At the vdW-DF level, GaIn₃SbP₂As (Cm, No. 8) (remark: doubtful: it includes the strain energy of another functional's geometry) shows a formation energy of -0.16 eV per atom.
At the r²SCAN level, BaRhCu₂ (R3̄m, No. 166) shows a formation energy of -0.11 eV per atom.
At the vdW-DF2 level, ScRhPtZn (F-43m) (remark: doubtful: it includes the strain energy of another functional's geometry) shows a formation energy of -0.81 eV per atom.
According to BEEF-vdW, HfMoGe (Pnma) has a formation energy of -0.52 eV per atom.
According to BEEF-vdW, Pb₂Si₅Ge₃O₁₈ (Pm, No. 6) (remark: doubtful: it includes the strain energy of another functional's geometry) has a formation energy of -2.17 eV per atom.
According to GGA-PBEsol, La4H11F (Cm) has a formation energy of -0.90 eV per atom.
At the r²SCAN level, Cd₅Pb₃Sn₂Se₄Te₆ (C2, No. 5) shows a formation energy of -0.45 eV per atom.
At the MACE-MPA-0 (machine-learned potential) level, BaSr₃O₄ (Amm2, No. 38) shows a formation energy of -2.69 eV per atom.
According to r²SCAN+SOC, Hf₄MoGe₃ (I4/mcm, No. 140) (remark: doubtful: it includes the strain energy of another functional's geometry) has a formation energy of -0.64 eV per atom.
At the r²SCAN level, IrRhZnAl (P4̄3m, No. 215) shows a formation energy of -0.77 eV per atom.
According to HSE, Zn₂GaNO₂ (Cmc2₁, No. 36) has a formation energy of -1.22 eV per atom.
According to r²SCAN+D3(BJ), BaMg2PtAu (I4mm) has a formation energy of -0.72 eV per atom.
At the AM05 level, Ag₅Sn (R32, No. 155) (remark: doubtful: it includes the strain energy of another functional's geometry) shows a formation energy of -0.03 eV per atom.
At the DFT-LDA level, Mn₂AlGaGe₂ (Imma, No. 74) shows a formation energy of -0.17 eV per atom.
According to MS0, Ti2CrAg (P4/mmm) (remark: doubtful: it includes the strain energy of another functional's geometry) has a formation energy of -0.03 eV per atom.
At the r²SCAN level, B4P3As (P3m1) shows a formation energy of -0.37 eV per atom.